First-principles data

a-InGaZnO₄ (low density, 5.24 g/cc), Ga atom (bonded to 4 O; 2.41 Å from the defect) at interstitial H (charge -1; as a hydroxyl; nearest metals Ga at 2.4 Å, Zn at 2.5 Å, Ga at 2.6 Å, Zn at 2.6 Å and Zn at 3.0 Å) by HSE06 on r2SCAN geometries (remark: such values missed their lab check; a learned potential made the glass; metals trap two of the electrons, and in HSE06 such forms are almost never as stable as charge +1; includes a lasting rearrangement of the glass) => ⁷¹Ga NMR quadrupolar coupling parameter C_Q 37.1 MHz